First-principles data

| Formula | Symmetry | Case | Theory | Remark | Result |
|---|---|---|---|---|---|
| BN (boron nitride) | - | neutral boron vacancy defect (v<sub>B</sub>) in a sheet, 32-atom cell, N-rich | RPBE | - | formation energy 7.45 eV |
| SnHfSi2O8 | P-1 | - | TASK | - | mean electron effective mass 0.48 m_e |
| N<sub>3</sub>NbZr<sub>2</sub> | P-3m1, No. 164 | (10-10) slab, 5.5 Å film | GGA-PBE | doubtful: it includes the strain energy of another functional's geometry | surface energy 2.45 J/m2 |
| CuY | Pm-3m, No. 221 | - | GGA-PBE | - | density of states within about 0.4 eV of the Fermi level 0.728 states/eV per atom; Drude plasma energy (mean over directions) 5.066 eV; resistivity times mean free path, ρλ (mean over directions) 11.53 10⁻¹⁶ Ω m² |